Simulation summary

When the barium strontium titanium oxide BaSr2Ti3O9 in P4/mmm (+1.5% [110] uniaxial strain) is calculated with DFT-LDA, the calculated bandgap energy is 1.68 eV.
We ran DFT (PBEsol) on the Sr-Ni-Ag compound SrNi2Ag3 in P6/mmm ((0001) biaxial strain, ε = -0.5%) (remark: doubtful) and found that its density of states within about 0.2 eV of the Fermi energy is 0.548 states/eV per atom.
We ran DFT (PBEsol) on La2O2Te (lanthanum oxytelluride) in I4/mmm and found that its lowest Γ-point phonon frequency excluding acoustic modes (imaginary reported as negative) is 76.32 1/cm.
When β-silicon carbide (+3% [110] uniaxial strain) is calculated with DFT (PBEsol), the E_strain is 12.31 meV atom⁻¹ and the σ (uniaxial, tension positive) is 12.66 GPa.
We ran PBE+D3(BJ) on Cu2Ga2SSe3 in P3m1 and found that its ρ_calc is 5.424 g/cm³, its mean distance to the closest neighbouring atom is 2.386 Å, its unit cell dimension a is 3.936 Å, its c lattice constant is 12.22 Å and its Cu-site bond length averaged over the 4 nearest neighbours is 2.335 Å.
When filled skutterudite LaFe4P12 (biaxially strained by +2.25% in the (001) plane, cell otherwise fixed) is calculated with DFT (PBEsol), the mean distance to the closest neighbouring atom is 2.293 Å, the shortest La nearest-neighbour distance is 2.982 Å and the longest La bond length in the first coordination shell is 3.403 Å.
We ran r2SCAN meta-GGA on In4Al2As5Sb in Cm (-2% biaxial strain in the (100) plane) and found that its longest As bond length in the first coordination shell is 2.659 Å and its lattice strain perpendicular to the (100) planes is 1.393 %.
When NaLi2CuTiSe4 in P-42m (under 4 GPa pressure) is calculated with DFT-LDA, the calculated bandgap energy is 1.51 eV.